Compound & Symmetry & Case & Theory & Remark & Result \\
\hline
LiScMgPt & F-43m & - & r2SCAN & - & formation energy -0.7 eV per atom \\
L12 Pt$_{3}$Ti & - & - & the RPA on formation and cohesion (on PBEsol's orbitals) & from hcp Ti & formation energy by the RPA -0.89 eV per atom \\
AuBrTe$_{2}$ & Cmcm & - & r2SCAN+D4 & - & formation energy -0.2 eV per atom \\
Ra2FePdO6 & C2/m & - & r2SCAN+U & - & density 7.73 g/cm³; energy above competing phases 29 meV/atom \\
CrRh2VO6 & Pc & - & r2SCAN+U & - & volume 10 Å³ per atom \\
rubidium hexaiodotellurate (Rb$_{2}$TeI$_{6}$) & I4/m & - & r2SCAN+rVV10 & - & density 4.59 g/cm³; energy above competing phases -54 meV/atom; cohesive energy 2.32 eV/atom \\
Ba$_{2}$CuNbO$_{6}$ & Fm-3m & - & HSE06 & - & band gap by HSE06 2.01 eV \\
Pt$_{2}$Se$_{2}$Ta$_{11}$W$_{3}$ & P4mm & wavelength: 633, thickness: 10 & r2SCAN+rVV10, for the best-conducting or the mean polarisation & - & energy of the lowest plasmon for the best-conducting or the mean polarisation 23.33 eV \\